Calculated properties

crystal, space group, case, functional, mean N–O distance (defect N to 2 O neighbours) [Å], total spin magnetic moment [μB]
monoclinic ZrO2, P21/c, "Hf on Zr's site next to N on O's site, charge +4, at a 3-fold site of O, C1 symmetry", DFT (r2SCAN), 1.362, 1